Calculated properties

MgZnO$_2$ [P$\bar{6}$m2, #187], uniaxial [1$\bar{1}$00] strain of +2.4% by r2SCAN meta-GGA => strain-induced change in total energy 1.916 meV atom⁻¹, σ (uniaxial, tension positive) 2.499 GPa
rock-salt BaO [Fm-3m], +3% shear strain between [001] and [110] by r2SCAN meta-GGA => strain-induced change in total energy 2.074 meV atom⁻¹, τ 1.035 GPa
AcScTeO$_6$ [P312, #149], uniaxial [0001] strain of -2% by MACE-MPA-0+D3(BJ) (machine-learned potential) => strain-induced change in total energy 2.112 meV atom⁻¹, σ (uniaxial, tension positive) -2.270 GPa
B1 SrO, under biaxial strain of -0.8% in the (001) plane by rigid-ion Morse (force field) => strain-induced change in total energy 1.345 meV atom⁻¹, average of the two in-plane principal stresses (tension taken as positive) -1.617 GPa
hcp Ag, under biaxial strain of -1% in the (11$\bar{2}$0) plane by EAM (force field) => strain-induced change in total energy 1.662 meV atom⁻¹, average of the two in-plane principal stresses (tension taken as positive) -1.543 GPa
CaMg2CdO4 [Cmmm], -1.5% biaxial strain in the (001) plane by r2SCAN meta-GGA => strain-induced change in total energy 4.816 meV atom⁻¹, average of the two in-plane principal stresses (tension taken as positive) -4.491 GPa
Au [Fm-3m], +2% uniaxial strain along [110] by GGA-PBEsol (remark: doubtful) => strain-induced change in total energy 1.355 meV atom⁻¹
scheelite-type CaMoO$_4$ [I4$_1$/a, #88], uniaxial [110] strain of +3% by GGA-PBEsol => strain-induced change in total energy 3.252 meV atom⁻¹, σ (uniaxial, tension positive) 2.651 GPa
IrAg7 [Fm-3m], +1.5% biaxial strain in the (001) plane by CHGNet 0.3.0 (machine-learned potential) => strain-induced change in total energy 1.626 meV atom⁻¹, average of the two in-plane principal stresses (tension taken as positive) 0.981 GPa
MgZn3Te4 [P-43m], -1.5% biaxial strain in the (110) plane by MACE-MPA-0+D3(BJ) (machine-learned potential) => strain-induced change in total energy 3.282 meV atom⁻¹, average of the two in-plane principal stresses (tension taken as positive) -1.166 GPa
SnPb$_4$SeTe$_4$ [C2/m, #12], uniaxially strained by +2% along [001], zero transverse strain by GGA-PBEsol => strain-induced change in total energy 2.622 meV atom⁻¹, σ (uniaxial, tension positive) 1.304 GPa
tetragonal SiS$_2$ [I$\bar{4}$2d, #122], uniaxially strained by -4.5% along [001], zero transverse strain by GGA-PBEsol => strain-induced change in total energy 7.655 meV atom⁻¹, σ (uniaxial, tension positive) -2.285 GPa
AlN [P4$_2$/mnm, #136], uniaxial [110] strain of -3% by SCAN => strain-induced change in total energy 9.829 meV atom⁻¹, σ (uniaxial, tension positive) -9.556 GPa
LaYV$_2$O$_8$ [I$\bar{4}$, #82], under biaxial strain of -3% in the (100) plane by GGA-PBEsol => strain-induced change in total energy 13.54 meV atom⁻¹, average of the two in-plane principal stresses (tension taken as positive) -5.886 GPa
Cu$_2$B$_2$S$_3$Se [C2, #5], under biaxial strain of -1% in the (001) plane by PET-OMat-S (machine-learned potential) => strain-induced change in total energy 1.714 meV atom⁻¹, average of the two in-plane principal stresses (tension taken as positive) -1.898 GPa
zinc blende BeTe, uniaxially strained by +1% along [001], zero transverse strain by SCAN => strain-induced change in total energy 0.614 meV atom⁻¹, σ (uniaxial, tension positive) 1.014 GPa